DFT results

HISS predicts that a (100) slab of YAgS2 (yttrium silver sulfide) (space group C2, No. 5) (13.3 Å film) has a calculated smallest direct gap of 3.044 eV. r2SCAN+D3(BJ) gives ordered CdSe0.8Te0.2(100) surface (space group I-4, No. 82) (9.7 Å film) an ionization potential of 5.70 eV. DFT-r2SCAN gives B substituting for Ge (site 9 of 12) in SnGe12Si3 (space group Pm) (1 in 24) a substitution energy of 0.97 eV. DFT-HSE06 gives a (100) slab of LiAgMoO4 (lithium silver molybdenum oxide) (space group I-4, No. 82) (12.6 Å film) an electron affinity of 3.68 eV. optB86b-vdW gives the point defect Si(Se) (site 1 of 3) in Ag3 P1 Se4 (space group Pmn21, No. 31) (12.5% Si) a calculated gap between filled and empty levels of 0.000 eV. TASK predicts that a (110) slab of Rh-Pt compound Rh3Pt (space group P4/mmm, No. 123) (5.7 Å film) (remark: doubtful) has a density of states within about 0.2 eV of the Fermi level of 1.376 states/eV per atom. DFT (LDA) predicts that a (001) slab of Y-Ir-Ga compound YIrGa (space group Pnma, No. 62) (15.4 Å film) has a work function of 2.71 eV. DFT-r2SCAN gives the (11-20) surface of LaYGa2Al2 (space group P-3m1) (4.3 Å film) a density of states within about 0.2 eV of the Fermi level of 0.404 states/eV per atom. DFT-PBEsol predicts that the Ru-Cu-Al compound Ru2CuAl3 (space group P4/mmm, No. 123) has a volume of 13.1 Å³/atom. r2SCAN+SOC predicts that a (101) slab of Ca-Au-Ag compound CaAu4Ag2 (space group I4/mmm, No. 139) (8.5 Å film) has a density of states within about 0.2 eV of the Fermi level of 0.293 states/eV per atom. r2SCAN+D3(BJ) predicts that the point defect Vac(F)^{0} (next to 1 Ge and 1 V) in F8 Ge2 V1 (space group C2/m, No. 12) (33-atom cell) has a net spin moment of the cell of 4 μB and a largest spin moment on one atom of 1.463 μB. mBEEF predicts that YCu2Ga2 (space group P4/nmm) has a density of states within about 0.2 eV of the Fermi level of 0.444 states/eV per atom. DFT-HSE06 gives the (010) surface of Na2UO3 (space group C2/m) (10.2 Å film) a calculated band gap of 0.95 eV. DFT-HSE06 gives a (100) slab of CaRh2GaGe (calcium rhodium gallium germanide) (space group P4/nmm, No. 129) (8.3 Å film) a density of states within about 0.2 eV of the Fermi level of 0.302 states/eV per atom. r2SCAN+rVV10 gives Nb substituting for Ti (6-fold site) in Ti2Ni (space group Fd-3m) (1 in 16) a substitution energy of 0.56 eV. DFT-r2SCAN predicts that a (10-10) slab of Sc-Ni-Zn compound Sc2Ni3Zn (space group P63/mmc, No. 194) (12.9 Å film) has a mean distance to the nearest neighbour of 2.510 Å, a distance between the film's outermost nuclei of 11.57 Å and a shortest distance between two atoms of 2.305 Å. MACE-MPA-0+D3(BJ) (machine-learned potential) gives Sr4MgZnAs4 (space group Cm) an elastic Debye temperature of 257.3 K. r2SCAN+D3(BJ) predicts that the Cu-Al compound Cu7Al6 (space group R-3m, No. 166) has a formation energy of -0.15 eV/atom. HSEsol predicts that the Y-Sc-Ir compound YScIr (space group Pnma, No. 62) has a density of states within about 0.4 eV of the Fermi level of 0.618 states/eV per atom. DFT-r2SCAN gives a (101) slab of Pd-Zn-In compound Pd3ZnIn2 (space group P4/mmm, No. 123) (9.0 Å film) a mean distance to the nearest neighbour of 2.663 Å, a distance between the film's outermost nuclei of 8.165 Å and a shortest distance between two atoms of 2.540 Å. DFT-PBEsol gives Mg4Zn3HgF8 (magnesium zinc mercury fluoride) (space group R-3m, No. 166) a formation energy of -2.37 eV/atom. DFT-HSE06 predicts that Ag1 Ga1 Hg2 S2 Se2 (space group Cm, No. 8) has a calculated band gap of 0.72 eV. DFT-HSE06 predicts that the (110) surface of CsK2Sb (space group Fm-3m) (9.1 Å film) has an electron affinity of 2.24 eV. Experiment gives CsK2Sb (Fm-3m) an electron affinity of 1.1 eV. DFT-r2SCAN gives C2 Cs1 N5 (space group C2/c, No. 15) a lattice constant a of 8.424 Å, a lattice constant b of 11.10 Å, a lattice constant c of 6.902 Å, a density of 2.719 g/cm³, a mean distance to the nearest neighbour of 1.524 Å and a β of the conventional cell of 120.7 °. DFT-PBEsol predicts that a (110) slab of Ag-Cu compound Ag3Cu (space group P4/mmm, No. 123) (8.0 Å film) has a surface energy of 1.22 J/m2. PET-OMat-S (machine-learned potential) predicts that a neutral Se-on-Cr antisite in CrAsSe (space group Pca21) (24-atom cell, from the pure elements) has a formation energy of 1.21 eV. AM05 predicts that Ti substituting for Y in gamma-Y2Si2O7 (space group P21/c) (1 in 8) has a net spin moment of the cell of 1 μB and a largest spin moment on one atom of 0.904 μB. DFT-HSE06 predicts that the point defect V(Mn)^{0} (site 1 of 3) in Mn5Co6Ge (manganese cobalt germanide) (space group Immm, No. 71) (24-atom cell, from the pure elements) (remark: doubtful: it includes the strain energy of another functional's geometry) has a formation energy of 0.03 eV. r2SCAN+rVV10 predicts that the point defect V(Ga)^{0} (site 4 of 4) in Ga2 In2 Se3 Te1 (space group Pm, No. 6) (32-atom cell, from the pure elements) has a formation energy of 1.93 eV. DFT-PBEsol predicts that Cu2 Hg1 S2 Se2 Si1 (space group P1, No. 1) has a volume of 20.3 Å³/atom. DFT-PBEsol predicts that the Mn-Pt-Pd compound MnPt2Pd6 (space group C2/m, No. 12) (remark: not the ground state) has a density of states within about 0.4 eV of the Fermi level of 1.269 states/eV per atom, a spin polarisation near the Fermi level of 14.90 % and a largest spin moment on one atom of 3.782 μB. DFT-r2SCAN gives the (11-20) surface of Hg2Zn3Se3Te2 (space group R3m) (4.2 Å film) an ionization potential of 5.71 eV.